Computed values

| Compound | Symmetry | System | Functional | Remark | Result |
|---|---|---|---|---|---|
| tetragonal Cr₂La₂CSi₂ | I4/mmm | - | DFT (LDA) | - | D(E) averaged from about 0.2 eV below to about 0.2 eV above EF 0.906 states/eV per atom; VRH shear modulus G 53.06 GPa; polycrystalline Young's modulus (Hill) 126.2 GPa; C11 262.3 GPa; C12 48.24 GPa; C13 15.55 GPa |
| Ru3Sn4 | R-3m | - | DFT-PBEsol | - | D(E) averaged from about 0.2 eV below to about 0.2 eV above EF 0.576 states/eV per atom; VRH shear modulus G 52.24 GPa; polycrystalline Young's modulus (Hill) 140.7 GPa; C11 228.4 GPa; C12 112.6 GPa; C13 116.7 GPa |
| V3Cr3RhGa | R3 | - | DFT-PBEsol | - | D(E) averaged from about 0.2 eV below to about 0.2 eV above EF 1.483 states/eV per atom |
| Ta2AlSe2 | R-3m | - | LAK | - | D(E) averaged from about 0.2 eV below to about 0.2 eV above EF 0.441 states/eV per atom |
| MoRu8 | I4/mmm | - | DFT-PBEsol | - | D(E) averaged from about 0.2 eV below to about 0.2 eV above EF 1.071 states/eV per atom; VRH shear modulus G 180.9 GPa; polycrystalline Young's modulus (Hill) 459.6 GPa; C11 617.3 GPa; C12 125.5 GPa; C13 256.6 GPa |
| L12 CuAu₃ | - | +2% biaxial strain in the (111) plane | DFT-r2SCAN | doubtful | D(E) averaged from about 0.2 eV below to about 0.2 eV above EF 0.294 states/eV per atom; Fermi velocity averaged over the Fermi surface 9.415 10⁵ m/s; E(ε) − E(0) 5.498 meV per atom |
| MoC2 | P6/mmm | on the lattice of MoB2 | MS-PBEl | - | D(E) averaged from about 0.2 eV below to about 0.2 eV above EF 0.696 states/eV per atom; Fermi velocity averaged over the Fermi surface 6.013 10⁵ m/s |
| orthorhombic Cd₄AuAgZr₂ | Amm2 | - | DFT-HSE06 | - | D(E) averaged from about 0.2 eV below to about 0.2 eV above EF 0.445 states/eV per atom |